When orthorhombic K2LiBi (Cmcm, orthorhombic) is calculated with HSE, the average volume per atom is 37.5 Å³ per atom.